Simulation summary

Within r²SCAN+rVV10, monoclinic CuC$_{6}$N$_{2}$H$_{8}$Cl (space group C2/c) is found to have a calculated E$_{g}$ of 1.49 eV.
Within DFT (r2SCAN), KPbF3 (space group R3c) is found to have a calculated E$_{g}$ of 4.62 eV.
AlNbSe4Br4 (space group P-1) was studied in hybrid DFT (HSE06), where its calculated E$_{g}$ equals 0.34 eV.
Within DD-r²SCANH with spin-orbit coupling, KAlSe2 (space group I4/mcm) is found to have a calculated E$_{g}$ of 4.84 eV.
Ba5SnSbI3 (space group Cm) was studied in hybrid DFT (HSE06), where its calculated E$_{g}$ equals 0.37 eV.
Within r²SCAN+U, tetragonal Ba$_{2}$VO$_{4}$ (space group I4/mmm) is found to have a calculated E$_{g}$ of 1.16 eV.
Within r²SCAN+rVV10, tetragonal RbCr$_{2}$OSe$_{2}$ (space group P4/mmm) is found to have a calculated E$_{g}$ of 0.00 eV.
NaYb3TaO6 (space group R-3c) (no spin) was studied in r²SCANh, where its calculated E$_{g}$ equals 1.34 eV.
Within DFT (PBE), emplectite (BiCuS$_{2}$) is found to have a calculated E$_{g}$ of 0.49 eV. When it is measured, the band gap is 1.65 eV (approximate value).
hexagonal HfAuAl (space group P6$_{3}$mc) was studied in hybrid DFT (HSE06), where its calculated E$_{g}$ equals 0.00 eV.
Within hybrid DFT (HSE06), monoclinic CuCd(OH)$_{4}$ (space group P2$_{1}$) is found to have a calculated E$_{g}$ of 3.72 eV.
tetragonal Tl$_{2}$CdGeTe$_{4}$ (space group I-42m) was studied in HSEsol, where its calculated E$_{g}$ equals 0.60 eV.
Within DFT (r2SCAN), CaRh2Si2 (space group I4/mmm) is found to have a calculated E$_{g}$ of 0.00 eV.
Within DD-r²SCANH with spin-orbit coupling, hexagonal Sr$_{3}$SnTeS$_{7}$ (space group P6$_{3}$) is found to have a calculated E$_{g}$ of 4.02 eV.
Within DFT (r2SCAN), orthorhombic TlOF (thallium(III) oxyfluoride) (space group Pca2$_{1}$) is found to have a calculated E$_{g}$ of 0.00 eV.
Within DFT (r2SCAN), tetragonal W$_{9}$B$_{4}$P$_{4}$ (space group P-4m2) is found to have a calculated E$_{g}$ of 0.00 eV.
Within an optimally tuned hybrid with spin-orbit coupling, rhombohedral Rb$_{3}$AuC$_{4}$ (space group R-3m) is found to have a calculated E$_{g}$ of 5.19 eV.
Within DFT (r2SCAN), BaSb2O6 (space group P63/mcm) is found to have a calculated E$_{g}$ of 3.63 eV.
Within DD-r²SCANH with spin-orbit coupling, Ba2NiH6 (space group Cmce) is found to have a calculated E$_{g}$ of 2.77 eV.
Within hybrid DFT (HSE06), Ga2(NH2)F5 (space group C2) is found to have a calculated E$_{g}$ of 5.94 eV.
Within hybrid DFT (HSE06), orthorhombic Cs$_{2}$InAsTe (space group Ima2) is found to have a calculated E$_{g}$ of 1.94 eV.
Within hybrid DFT (HSE06), rhombohedral Ba$_{2}$Mg(BO$_{3}$)$_{2}$ (space group R-3m) is found to have a calculated E$_{g}$ of 6.73 eV.
Within DFT (PBE), orthorhombic AlTaO$_{4}$ (aluminium tantalate) (space group Pnc2) is found to have a calculated E$_{g}$ of 3.58 eV.
cubic CsBaBiWO$_{6}$ (space group F-43m) was studied in DFT (r2SCAN), where its calculated E$_{g}$ equals 2.59 eV.
Within hybrid DFT (HSE06), hexagonal GaAsO$_{3}$ (space group P6$_{3}$22) is found to have a calculated E$_{g}$ of 4.93 eV.
Within hybrid DFT (HSE06), triclinic Te$_{4}$Se$_{5}$ (space group P1) is found to have a calculated E$_{g}$ of 0.72 eV.
Within DD-r²SCANH with spin-orbit coupling, SrSiO3 (space group Pna21) is found to have a calculated E$_{g}$ of 8.60 eV.
Within hybrid DFT (HSE06), monoclinic RbAlSe$_{2}$ (space group C2/c) is found to have a calculated E$_{g}$ of 3.67 eV.
trigonal KNiO$_{2}$ (space group P3$_{1}$21) was studied in r²SCAN+U, where its calculated E$_{g}$ equals 1.18 eV.
cubic indium zinc sulfide (space group Fd-3m) was studied in DD-RSH-CAM with spin-orbit coupling, where its calculated E$_{g}$ equals 2.76 eV. Experiment gives ZnIn2S4 (Fd-3m) a band gap of 2.4 eV (spinel, 80 K, photoluminescence and resonant Raman).
Within r²SCAN+U+rVV10, Mo3O3Cl11 (space group Cm) is found to have a calculated E$_{g}$ of 0.63 eV.
Within GW (G0W0 from r²SCAN), Te6BrCl2 (space group Cm) (start: r²SCAN) is found to have a calculated E$_{g}$ of 1.06 eV.